HSE06 hybrid DFT run on trigonal Co6PtGe4 in P3m1, no. 156, (0001) in-plane biaxial strain of +3% finished: theoretical band gap = 0.00 eV
r2SCAN meta-GGA run on hexagonal Ni3N in P6322, no. 182, -0.5% strain applied along the [1-100] axis finished: mean transverse strain = 0.181 %
r2SCAN+rVV10 run on MnPdSeS3 in Cm, +1.6% uniaxial strain along [010] finished: largest spin moment on one atom = 3.228 μB, energy relative to the unstrained cell = 1.575 meV/atom, uniaxial stress, positive in tension = 1.632 GPa
HSE06 hybrid DFT run on rhombohedral SrPtGe2 in R-3m, no. 166 (remark: doubtful: it includes the strain energy of another functional's geometry) finished: energy of formation = -0.76 eV per atom
HSE06 hybrid DFT run on C14H18Br2At2N2 in P-1, -0.75% uniaxial strain along [100] finished: theoretical band gap = 3.54 eV
r2SCAN meta-GGA run on monoclinic C18H16O2 in P21/c, no. 14 (remark: doubtful: it includes the strain energy of another functional's geometry) finished: energy of formation = -0.16 eV per atom
PET-OMat-S (machine-learned potential) run on orthorhombic W3Nb in Cmcm, no. 63 finished: volume = 16.6 Å³ per atom
r2SCAN meta-GGA run on rhombohedral Zr2WNb2C5 in R-3m, no. 166 finished: energy of formation = -0.70 eV per atom
DFT (PBEsol) run on hexagonal Nb2AlN in P63/mmc, no. 194, (10-10) in-plane biaxial strain of +1.2% finished: volume = 13.9 Å³ per atom
DFT-LDA run on Hf2MoGe2 in P4/mbm finished: energy of formation = -0.70 eV per atom
rVV10 run on tetragonal CaPd2GeSi in P4/nmm, no. 129 finished: density of states within about 0.2 eV of the Fermi level = 0.517 states/eV per atom
v2-sregTM run on β-NiMn finished: theoretical band gap = 0.00 eV [observed: NiMn (L1_0, P4/mmm): band gap 0 eV (a metal, no gap)]